DFT results

orthorhombic NaLiSc2Te4 (sodium lithium scandium telluride) (space group Cccm) was studied in r2SCAN+rVV10, where its calculated density equals 4.86 g/cm³, its E_compound − E_competing phases equals 41 meV atom⁻¹ and its E_coh per atom equals 4.01 eV atom⁻¹.

Within DFT (r2SCAN), the (011) orthorhombic ZrSiSb surface (space group Pnma) is found to have a workfunction of 4.71 eV.